Q: What does HSE06 ΔSCF on r²SCAN+rVV10 geometries give for a surface Hf atom (bonded to 6 O, and to S of the adsorbate; 1.1 Å below the adsorbate-free surface's top heavy atom) beside intact adsorbed MeSH on clean monoclinic HfO2(-111) surface (at a coverage of 0.76/nm²) (remark: its lab check passed, but had no case like this; its calibration, in a metal, may not carry over; at best metastable, as a reacted form is lower; less sure for a transition metal in a compound)?
A: The Hf 4f7/2 binding energy (referenced to the vacuum level of the adsorbate-free surface, calibrated to one measured line) is 21.72 eV.